When a neutral missing Br atom (next to 1 Ca and 2 Pb) in a sheet of CaPb2Br6 (27-atom simulation cell) is calculated with DFT (r2SCAN) (remark: doubtful), the ionization potential (IP) is 5.11 eV.
When the (11-20) surface plane of TlCdAsBr6 [No. 149] (3.5 Å thick film) is calculated with DFT (LDA), the ionization potential (IP) is 6.71 eV.
When the (110) surface plane of Ba2CdTeO6 [No. 225] (11.8 Å thick film) is calculated with DFT-PBEsol, the ionization potential (IP) is 5.84 eV.
When a two-dimensional (2D) nanosheet of WSTe [No. 51] (1 ML) is calculated with rVV10, the ionization potential (IP) is 5.08 eV.
When the (101) surface plane of HgS [No. 136] (14.4 Å thick film) is calculated with r²SCAN-L, the ionization potential (IP) is 5.84 eV. In experiments on HgS (phase not stated), the ionisation energy is 5.9 eV (photoelectric threshold).
We ran vdW-DF2 on the (001) surface of LaTaO4 [I41/a] (8.6 Å film) and found that its ionization potential (IP) is 7.09 eV.
We ran DFT-PBEsol on the (001) surface plane of HfSn2GeO8 [No. 71] (10.0 Å thick film) and found that its ionization potential (IP) is 6.92 eV.
We ran MS-B86bl on the (010) surface plane of InGaPSb [No. 8] (6.3 Å thick film) and found that its ionization potential (IP) is 4.92 eV.
We ran r²SCAN+D3(BJ) on a two-dimensional (2D) nanosheet of VPtSe4 [No. 12] (2 ML) and found that its ionization potential (IP) is 5.37 eV.
We ran vdW-DF-cx on a S-for-Cl substitution (next to 1 Mg and 2 Mn) in a sheet of Mg2MnCl6 (1 out of 18) (remark: doubtful) and found that its ionization potential (IP) is 5.99 eV.
We ran rVV10 on a sheet of GaSF [Pnnm] (2 layers) and found that its ionization potential (IP) is 8.46 eV.
When the (11-20) surface plane of PbCdSnS3 [No. 156] (6.0 Å thick film) is calculated with sX-LDA, the ionization potential (IP) is 5.16 eV.
We ran DFT (LDA) on a sheet of ZrTiI4 [Cm] (2 layers) (remark: doubtful) and found that its ionization potential (IP) is 3.99 eV.
We ran HSE12+SOC on the (100) surface of SnGe2 [I-4m2] (8.4 Å film, hydrogen-capped) (remark: doubtful: this k-mesh is coarse for a metal) and found that its ionization potential (IP) is 4.78 eV.
We ran DFT (LDA) on the (100) surface plane of Ca2HfO4 [No. 55] (14.2 Å thick film) and found that its ionization potential (IP) is 6.02 eV.
We ran DFT (r2SCAN) on the (11-20) surface plane of CaZnSbH [No. 166] (10.8 Å thick film) and found that its ionization potential (IP) is 4.36 eV.
When the (110) surface of USeTe [Pnma] (3.7 Å film) is calculated with DFT-PBEsol, the ionization potential (IP) is 4.75 eV.
When the (110) surface plane of BaHfSe3 [No. 63] (10.0 Å thick film) is calculated with hybrid DFT (HSE06), the ionization potential (IP) is 5.68 eV.
We ran DFT-PBEsol on the (100) surface of NbVO5 [P4/nmm] (13.5 Å film) and found that its ionization potential (IP) is 7.52 eV.
When the (110) surface of SrPdTe [I41md] (4.7 Å film) is calculated with hybrid DFT (HSE06), the ionization potential (IP) is 4.20 eV.
We ran HSE12 on the (11-20) surface of RbKZn2P2 [P-3m1] (6.1 Å film) and found that its ionization potential (IP) is 4.37 eV.
When the (100) surface plane of Li2AcBS4 [No. 121] (9.5 Å thick film) is calculated with r²SCAN+D3(BJ)-ATM, the ionization potential (IP) is 6.21 eV.
When a two-dimensional (2D) nanosheet of BiInSb2Te6 is calculated with hybrid DFT (HSE06) (remark: doubtful), the ionization potential (IP) is 5.35 eV.
We ran hybrid DFT (HSE06) on a two-dimensional (2D) nanosheet of GaBNP and found that its ionization potential (IP) is 5.89 eV.